{"formula": "Ru₅Ni₂", "sg": "R3̄m", "case": "(0001) slab, 14.8 Å slab", "xc": "r²SCAN+SOC", "calculated band gap [eV]": 0.0}
{"formula": "Mn₃Fe₂Co₂", "sg": "R3̄m", "case": "(101̄1) slab, 10.5 Å slab", "xc": "PBEsol", "remark": "doubtful", "WF [eV]": 4.5}
{"formula": "Nb₃S₄", "sg": "P6₃/m", "case": "Sn_Nb center, site fraction 1/12", "xc": "r2SCAN", "substitutional energy [eV]": 3.7}
{"formula": "Sc₄AsTe₄", "sg": "I4/m", "xc": "WC", "density of electronic states g(E) within roughly 0.4 eV on either side of the Fermi level [states/eV per atom]": 0.426}
{"formula": "PdPtCuAl", "sg": "Fmmm", "xc": "r2SCAN", "incompressibility [GPa]": 195}
{"formula": "Ge₃Si₂C", "sg": "I4̄m2", "case": "(100) slab, d_slab = 3.7 Å, hydrogen termination", "xc": "r2SCAN", "surface energy referenced to the bulk and molecular H₂ [J/m2]": -0.118}
{"formula": "Ag₂Zn₃Ga₂", "sg": "C2/m", "case": "(100) slab, 4.3 Å slab", "xc": "PBEsol", "calculated band gap [eV]": 0.0}
{"formula": "PtPdNi6", "sg": "P4/mmm", "case": "Co substituting for Pd, 1 in 4", "xc": "optPBE-vdW", "remark": "doubtful: it includes the strain energy of another functional's geometry", "substitutional energy [eV]": 0.0}